Simulation summary

| compound | space group | method | remark | excess enthalpy over a mechanical mixture of C2/c SrSe2 and C2/c SrTe2 [meV per atom] |
|---|---|---|---|---|
| Sr2Te3Se | P1 | GGA-PBEsol | - | 15.71 |
| SrTeSe | Cc | rev-vdW-DF2 | doubtful: it includes the strain energy of another functional's geometry | -4.699 |